Computed values

Calculations on Sn-substituted perovskite SrTiO₃ (3 Sn on Ti sites per 8 formula units) (one quasi-random cell, stress-free) with r2SCAN+rVV10 (remark: not checked against measurements) yield a total energy relative to the perovskite end members (0.625 SrTiO₃ + 0.375 SrSnO₃) of 32.3 meV per formula unit.